Formula & Space group & Case & Functional & Result \\
\hline
CuV$_{2}$(PO$_{4}$)$_{3}$ & R-3c & - & r2SCAN+U & maximum phonon frequency ω$_{max}$ at the Gamma point (no NAC) 1180 cm^-1; strength of the most intense infrared absorption line normalised to the summed strength of all lines 29 %; integrated intensity of the strongest infrared band 10534 km/mol per formula unit; total integrated infrared absorption intensity per unit volume 166.92 km/mol per Å³; strongest IR peak wavenumber 971 cm^-1 \\
Er$_{2}$SnC & Pmma & non-spin-polarized & r²SCAN & mean atomic volume 21.6 Å³/atom \\
CdSe & P3221 & - & strained cells' stresses (r2SCAN+rVV10) & longitudinal modulus used as AMSET input 41 GPa \\
LiNb$_{2}$O$_{5}$ & Cmcm & (021)-oriented surface & r²SCAN & specific surface energy 0.90 J/m2 \\
Y$_{2}$N & P-3m1 & - & vdW-DF-cx & mean atomic volume 20.6 Å³/atom \\
Ni14AlSi & P4/mmm & - & r²SCAN & mean atomic volume 10.6 Å³/atom \\
LiIr & P-6m2 & - & r²SCAN & K$_{0}$ 157 GPa \\
alpha-BiB$_{3}$O$_{6}$ & C2 & - & HSEsol & net spin moment 0.00 μB/atom \\
Mn$_{3}$OF$_{5}$ & C2/m & - & r2SCAN+U & calculated direct band gap 1.34 eV \\
Ag$_{2}$Cu$_{2}$TiS$_{4}$ & I-42m & carriers: both & PBEsol, with HSE06's band energies & percentage of n-type resistivity due to acoustic-phonon scattering, rounded to the nearest 5% 25 %; DOS effective mass m*$_{d}$ of electrons with HSE06 band energies 0.46 m0; full-matrix-element hole mobility along the axis where it is largest 25 cm2/V·s; ab-plane hole mobility μ$_{h}$ for tetragonal, trigonal or hexagonal symmetry 17 cm2/V·s; c-axis hole mobility (tetragonal, trigonal or hexagonal crystal) 25 cm2/V·s; hole weighted mobility μ$_{w}$ (mobility × DOS mass^(3/2)) 34 cm2/V·s \\
Mg$_{4}$HgS$_{5}$ & Cmc2$_{1}$ & (100)-oriented surface & r²SCAN & specific surface energy 0.45 J/m2 \\
PtSe & P42/mmc & - & r²SCAN & shear modulus G 25 GPa; Young's modulus 71 GPa \\
MgCdGe$_{2}$P$_{4}$ & I-4 & - & Boltzmann equation in the hybrid HSE06 & off-diagonal share of the lattice thermal conductivity at 300 K in an HSE06 BTE calculation 0.00 %; ratio of largest to smallest principal lattice thermal conductivity at 300 K from the phonon Boltzmann equation at the HSE06 level 1.06; smallest eigenvalue of κ$_{lat}$ (HSE06, phonon BTE, T = 300 K) 14.13 W/(m K); average phonon linewidth as a percentage of frequency at 300 K from a BTE calculation at the HSE06 level 0.70 %; orientation-averaged phonon thermal conductivity at 300 K calculated with the HSE06 hybrid functional 14.7 W/(m K) \\
wolframite-type ScTaO$_{4}$ & P2/c & - & derived from first-order quasi-harmonic phonons in HSE06 (with r2SCAN's k-mesh correction) & absolute difference between the HSE06 mean linear thermal expansion coefficient from 300 to 1000 K and 5 × 10⁻⁶/K 0.48 ×10⁻⁶ K⁻¹ \\
Al7BN8 & Cm & - & r²SCAN & static dielectric constant κ 9.3 \\
Ca$_{3}$IrSi$_{3}$ & Imm2 & (001)-oriented surface & r²SCAN & specific surface energy 0.55 J/m2 \\
BeAl2SiN4 & Pc & - & a fit to the RPA's screening (on r2SCAN's bands) & inverse screening length 1.44 Å⁻¹ \\
Ca$_{4}$CrN$_{4}$ & Pnma & - & Boltzmann equation in the hybrid HSE06 & off-diagonal share of the lattice thermal conductivity at 300 K in an HSE06 BTE calculation 14.41 %; average phonon linewidth as a percentage of frequency at 300 K from a BTE calculation at the HSE06 level 2.43 %; orientation-averaged phonon thermal conductivity at 300 K calculated with the HSE06 hybrid functional 3.56 W/(m K) \\
Sc$_{2}$MoO$_{6}$ & P4$_{2}$/mnm & - & r²SCAN & r2SCAN phonon thermal conductivity κ$_{ph}$ in the direction of best heat conduction at 300 K 7.22 W/(m K) \\
PbSc4Se3 & I4/mmm & - & r²SCAN & density ρ 5.89 g/cm^3; signed distance to the hull of all other phases (positive above) 60 meV per atom; E$_{coh}$ 4.79 eV per atom; density of states at the Fermi level 0.45 per eV per atom \\
thortveitite-type In$_{2}$Si$_{2}$O$_{7}$ & - & - & HSE & high-frequency dielectric constant ε$_{∞}$ 3.11; wavenumber of the lowest optical phonon at the Γ point 110 cm^-1; maximum zone-center phonon frequency with LO-TO splitting 1220 cm^-1 \\
Sc$_{2}$MgZn$_{3}$ & P4/mmm & (110)-oriented surface & r²SCAN & E$_{vac}$ − E$_{F}$ 3.79 eV \\
CdBe$_{4}$Te$_{5}$ & I-4m2 & - & r²SCAN & shear modulus G 32 GPa; Young's modulus 81 GPa \\
Zn$_{4}$Te$_{3}$S & P-43m & - & r2SCAN+rVV10 & net spin moment 0.00 μB/atom \\